Relaxed structures from a DFT study of CH2 adsorbed on Rh(111) precovered with 1.3 hfac per nm²

They can include metastable forms and reference structures, such as a clean host or a free molecule. Learned potentials proposed many of the starting structures, and made any amorphous part.

A slab (C11F12H4O4Rh100), relaxed in rev-vdW-DF2 with the first 50 atoms held:
131
Lattice="13.4753 0 0 -6.7377 11.67 0 0 0 25" pbc="T T F"
Rh 0 1.556 6
Rh 2.695 1.556 6
Rh 5.39 1.556 6
Rh 8.085 1.556 6
Rh 10.78 1.556 6
Rh -1.347 3.89 6
Rh 1.348 3.89 6
Rh 4.043 3.89 6
Rh 6.738 3.89 6
Rh 9.433 3.89 6
Rh -2.695 6.224 6
Rh 0 6.224 6
Rh 2.695 6.224 6
Rh 5.39 6.224 6
Rh 8.085 6.224 6
Rh -4.043 8.558 6
Rh -1.347 8.558 6
Rh 1.348 8.558 6
Rh 4.043 8.558 6
Rh 6.738 8.558 6
Rh -5.39 10.892 6
Rh -2.695 10.892 6
Rh 0 10.892 6
Rh 2.695 10.892 6
Rh 5.39 10.892 6
Rh 1.348 0.778 8.2
Rh 4.043 0.778 8.2
Rh 6.738 0.778 8.2
Rh 9.433 0.778 8.2
Rh 12.128 0.778 8.2
Rh 0 3.112 8.2
Rh 2.695 3.112 8.2
Rh 5.39 3.112 8.2
Rh 8.085 3.112 8.2
Rh 10.78 3.112 8.2
Rh -1.347 5.446 8.2
Rh 1.348 5.446 8.2
Rh 4.043 5.446 8.2
Rh 6.738 5.446 8.2
Rh 9.433 5.446 8.2
Rh -2.695 7.78 8.2
Rh 0 7.78 8.2
Rh 2.695 7.78 8.2
Rh 5.39 7.78 8.2
Rh 8.085 7.78 8.2
Rh -4.043 10.114 8.2
Rh -1.347 10.114 8.2
Rh 1.348 10.114 8.2
Rh 4.043 10.114 8.2
Rh 6.738 10.114 8.2
Rh 4.051 2.335 10.35
Rh 9.422 2.316 10.339
Rh -0.003 4.668 10.347
Rh 2.702 4.672 10.349
Rh -5.381 9.333 10.347
Rh 0.003 0.004 10.357
Rh 10.764 0.001 10.357
Rh -1.349 2.336 10.359
Rh 1.376 2.32 10.397
Rh 6.732 2.337 10.414
Rh 5.397 4.675 10.37
Rh 8.072 4.65 10.387
Rh 10.767 4.666 10.372
Rh -1.352 7.019 10.386
Rh 1.351 7.011 10.352
Rh 4.071 6.989 10.39
Rh 6.74 6.995 10.363
Rh 9.429 6.996 10.357
Rh -2.7 9.312 10.408
Rh -0.007 9.344 10.374
Rh 2.701 9.336 10.357
Rh 5.409 9.326 10.384
Rh -4.037 11.665 10.35
Rh -1.342 11.665 10.357
Rh 1.328 11.657 10.4
Rh -0.003 1.57 12.529
Rh 5.383 1.617 12.535
Rh -1.315 3.911 12.516
Rh 1.337 3.91 12.515
Rh 4.003 3.937 12.506
Rh -2.675 6.213 12.521
Rh 0.016 6.218 12.518
Rh 2.68 6.239 12.52
Rh 1.369 8.55 12.511
Rh 4.051 8.575 12.518
Rh 6.732 8.65 12.548
Rh -5.412 10.944 12.508
Rh -2.736 10.887 12.547
Rh 2.699 10.87 12.521
Rh 5.369 10.928 12.527
Rh 8.075 1.543 12.611
Rh 10.813 1.547 12.625
Rh 2.716 1.579 12.601
Rh 6.723 3.921 12.572
Rh 9.455 3.899 12.564
Rh 8.12 6.217 12.558
Rh -4.08 8.568 12.586
Rh -1.361 8.553 12.586
Rh 5.399 6.257 12.762
Rh -0.018 10.901 12.754
C 9.436 2.233 13.934
O 4.132 1.283 14.243
O 7.968 8.305 14.241
H 9.419 3.373 14.306
C 7.773 6.941 14.474
C -2.405 11.591 14.469
O 6.407 4.197 14.562
O -1.033 8.847 14.569
C 6.318 6.644 14.681
C -0.948 11.296 14.675
C 5.75 5.328 14.762
C -0.382 9.979 14.766
H 9.435 1.722 14.914
H 6.344 0.434 15.169
H 5.762 7.448 15.179
F 3.772 4.084 15.288
F -3.464 6.796 15.341
F 1.586 8.729 15.329
F -4.646 11.434 15.325
C 8.714 6.499 15.609
C -3.347 11.122 15.593
C 4.523 5.149 15.669
F 3.716 6.236 15.695
C 0.837 9.804 15.686
F 1.657 10.887 15.698
F -3.279 9.802 15.82
F 8.643 5.175 15.866
F 3.714 0.088 16.75
F 8.386 7.149 16.753
F 4.933 4.915 16.936
F 0.42 9.598 16.953

A slab (C11F12H4O4Rh100), relaxed in rev-vdW-DF2 with the first 50 atoms held:
131
Lattice="13.4753 0 0 -6.7377 11.67 0 0 0 25" pbc="T T F"
Rh 0 1.556 6
Rh 2.695 1.556 6
Rh 5.39 1.556 6
Rh 8.085 1.556 6
Rh 10.78 1.556 6
Rh -1.347 3.89 6
Rh 1.348 3.89 6
Rh 4.043 3.89 6
Rh 6.738 3.89 6
Rh 9.433 3.89 6
Rh -2.695 6.224 6
Rh 0 6.224 6
Rh 2.695 6.224 6
Rh 5.39 6.224 6
Rh 8.085 6.224 6
Rh -4.043 8.558 6
Rh -1.347 8.558 6
Rh 1.348 8.558 6
Rh 4.043 8.558 6
Rh 6.738 8.558 6
Rh -5.39 10.892 6
Rh -2.695 10.892 6
Rh 0 10.892 6
Rh 2.695 10.892 6
Rh 5.39 10.892 6
Rh 1.348 0.778 8.2
Rh 4.043 0.778 8.2
Rh 6.738 0.778 8.2
Rh 9.433 0.778 8.2
Rh 12.128 0.778 8.2
Rh 0 3.112 8.2
Rh 2.695 3.112 8.2
Rh 5.39 3.112 8.2
Rh 8.085 3.112 8.2
Rh 10.78 3.112 8.2
Rh -1.347 5.446 8.2
Rh 1.348 5.446 8.2
Rh 4.043 5.446 8.2
Rh 6.738 5.446 8.2
Rh 9.433 5.446 8.2
Rh -2.695 7.78 8.2
Rh 0 7.78 8.2
Rh 2.695 7.78 8.2
Rh 5.39 7.78 8.2
Rh 8.085 7.78 8.2
Rh -4.043 10.114 8.2
Rh -1.347 10.114 8.2
Rh 1.348 10.114 8.2
Rh 4.043 10.114 8.2
Rh 6.738 10.114 8.2
Rh 1.349 2.329 10.348
Rh -0.007 4.666 10.35
Rh 2.697 4.668 10.347
Rh -2.701 9.333 10.349
Rh 5.383 0.014 10.358
Rh 8.092 0.011 10.359
Rh -1.335 2.315 10.391
Rh 4.01 2.327 10.381
Rh 6.74 2.334 10.361
Rh 9.45 2.344 10.372
Rh 5.396 4.668 10.352
Rh 8.088 4.669 10.371
Rh 10.761 4.65 10.369
Rh -1.351 7.001 10.352
Rh 1.343 7.01 10.353
Rh 4.054 7.008 10.354
Rh 6.763 6.998 10.422
Rh 9.431 6.993 10.361
Rh -0.032 9.344 10.428
Rh 2.692 9.34 10.357
Rh 5.401 9.336 10.375
Rh 8.078 9.308 10.398
Rh -4.046 11.664 10.354
Rh 4.064 11.653 10.391
Rh 6.737 11.659 10.361
Rh 10.77 1.547 12.52
Rh -1.339 3.906 12.518
Rh 1.357 3.944 12.508
Rh 4.047 3.891 12.516
Rh 6.705 3.916 12.517
Rh -2.655 6.195 12.548
Rh 0.024 6.222 12.515
Rh 2.704 6.228 12.519
Rh 5.364 6.216 12.525
Rh 1.339 8.547 12.522
Rh 4.008 8.542 12.517
Rh -4.03 8.616 12.537
Rh -2.7 10.914 12.508
Rh 2.717 10.873 12.528
Rh 8.082 1.533 12.606
Rh 0.006 1.64 12.552
Rh 2.685 1.577 12.585
Rh 5.383 1.56 12.621
Rh 9.428 3.868 12.581
Rh -1.373 8.556 12.603
Rh 6.74 8.561 12.573
Rh -5.367 10.898 12.551
Rh 0.007 10.864 12.592
Rh 8.105 6.21 12.746
Rh 5.4 10.907 12.764
C 6.732 0.888 13.966
O 1.239 1.302 14.246
O -2.791 8.267 14.249
H -0.049 11.432 14.346
C -3.001 6.905 14.467
C -5.695 11.607 14.475
O 9.12 4.164 14.572
O 6.445 8.862 14.565
C 9.016 6.613 14.665
C 6.325 11.306 14.68
C 8.459 5.293 14.761
C 5.771 9.984 14.758
H 6.778 1.429 14.929
H 8.444 7.422 15.137
H 12.5 0.436 15.178
F 6.512 4.007 15.312
F 3.828 8.695 15.315
F -3.451 11.434 15.324
F -0.786 6.858 15.389
C -2.058 6.418 15.582
C -4.754 11.158 15.606
F -2.011 5.077 15.692
C 7.237 5.106 15.675
F 6.401 6.162 15.682
C 4.555 9.786 15.676
F 3.717 10.851 15.692
F -4.843 9.843 15.878
F 1.68 0.16 16.746
F -2.469 6.912 16.779
F 7.655 4.899 16.944
F 4.977 9.58 16.943

A slab (C11F12H4O4Rh100), relaxed in rev-vdW-DF2 with the first 50 atoms held:
131
Lattice="13.4753 0 0 -6.7377 11.67 0 0 0 25" pbc="T T F"
Rh 0 1.556 6
Rh 2.695 1.556 6
Rh 5.39 1.556 6
Rh 8.085 1.556 6
Rh 10.78 1.556 6
Rh -1.347 3.89 6
Rh 1.348 3.89 6
Rh 4.043 3.89 6
Rh 6.738 3.89 6
Rh 9.433 3.89 6
Rh -2.695 6.224 6
Rh 0 6.224 6
Rh 2.695 6.224 6
Rh 5.39 6.224 6
Rh 8.085 6.224 6
Rh -4.043 8.558 6
Rh -1.347 8.558 6
Rh 1.348 8.558 6
Rh 4.043 8.558 6
Rh 6.738 8.558 6
Rh -5.39 10.892 6
Rh -2.695 10.892 6
Rh 0 10.892 6
Rh 2.695 10.892 6
Rh 5.39 10.892 6
Rh 1.348 0.778 8.2
Rh 4.043 0.778 8.2
Rh 6.738 0.778 8.2
Rh 9.433 0.778 8.2
Rh 12.128 0.778 8.2
Rh 0 3.112 8.2
Rh 2.695 3.112 8.2
Rh 5.39 3.112 8.2
Rh 8.085 3.112 8.2
Rh 10.78 3.112 8.2
Rh -1.347 5.446 8.2
Rh 1.348 5.446 8.2
Rh 4.043 5.446 8.2
Rh 6.738 5.446 8.2
Rh 9.433 5.446 8.2
Rh -2.695 7.78 8.2
Rh 0 7.78 8.2
Rh 2.695 7.78 8.2
Rh 5.39 7.78 8.2
Rh 8.085 7.78 8.2
Rh -4.043 10.114 8.2
Rh -1.347 10.114 8.2
Rh 1.348 10.114 8.2
Rh 4.043 10.114 8.2
Rh 6.738 10.114 8.2
Rh 5.38 0.003 10.339
Rh 1.35 2.332 10.344
Rh 2.696 4.678 10.348
Rh 1.342 7.004 10.345
Rh -2.7 9.333 10.347
Rh -1.335 2.314 10.39
Rh 4.016 2.322 10.395
Rh 6.739 2.335 10.353
Rh 9.442 2.34 10.388
Rh -0.005 4.672 10.351
Rh 5.396 4.674 10.351
Rh 8.088 4.674 10.368
Rh 10.764 4.656 10.367
Rh -1.35 6.998 10.351
Rh 4.055 7.014 10.36
Rh 6.765 7.001 10.421
Rh 9.431 6.997 10.362
Rh -0.026 9.324 10.402
Rh 2.688 9.331 10.358
Rh 5.399 9.34 10.381
Rh 8.081 9.313 10.395
Rh 4.05 11.644 10.431
Rh -4.044 11.666 10.353
Rh 1.343 11.668 10.357
Rh 6.735 11.657 10.366
Rh 5.396 1.556 12.516
Rh 8.077 1.589 12.524
Rh 10.799 1.564 12.528
Rh -1.333 3.92 12.518
Rh 4.039 3.916 12.521
Rh 6.703 3.881 12.514
Rh 1.36 3.955 12.511
Rh 5.373 6.215 12.526
Rh 0.032 6.253 12.515
Rh 2.697 6.256 12.518
Rh 4.047 8.539 12.524
Rh -4.027 8.63 12.534
Rh -5.348 10.905 12.548
Rh -2.646 10.939 12.505
Rh 2.68 1.593 12.596
Rh 0.011 1.651 12.555
Rh 9.445 3.884 12.582
Rh -2.651 6.205 12.551
Rh -1.398 8.552 12.597
Rh 1.344 8.575 12.61
Rh 6.753 8.568 12.569
Rh 0.006 10.923 12.614
Rh 2.717 10.917 12.584
Rh 8.105 6.212 12.741
Rh 5.419 10.914 12.796
C 1.221 10.069 13.968
O 1.274 1.319 14.242
O -2.801 8.282 14.251
H 2.166 10.669 14.336
C -3.006 6.919 14.469
C -5.645 11.621 14.471
O 9.144 4.174 14.569
O 6.519 8.862 14.563
C 9.013 6.619 14.664
C 6.382 11.307 14.694
C 8.467 5.295 14.756
C 5.848 9.98 14.791
H 0.77 9.765 14.93
H 8.433 7.424 15.134
H 12.559 0.429 15.206
F 6.538 3.982 15.301
F -3.393 11.448 15.304
F -0.795 6.899 15.401
F 3.886 8.729 15.379
C -2.062 6.441 15.588
C -4.694 11.182 15.598
F -1.997 5.101 15.697
C 7.242 5.091 15.663
F 6.39 6.138 15.66
C 4.693 9.75 15.775
F -4.788 9.871 15.886
F 3.914 10.845 15.953
F 1.751 0.198 16.733
F -2.485 6.929 16.783
F 7.656 4.9 16.935
F 5.199 9.413 16.981
